Simulation summary

PET-OMAD-S (machine-learned potential) predicts that monoclinic Ba$_{2}$Cu$_{3}$O$_{6}$Sr (space group C2/m, #12) (ε$_{biax}$ = +1.6% in the (100) plane) (remark: without LO-TO splitting) has a highest zone-center phonon frequency of 420 cm-1. optB88-vdW gives HfRuSn (space group F-43m) a lowest optical phonon at the zone centre (negative if imaginary) of 139.3 cm⁻¹.